Calculated properties

Calculations on ordered PtSe0.125S0.875 [P1] with DFT (PBEsol) yield an E_mix (ref. PtS and PtSe, both P42/m) of 6.237 meV/atom.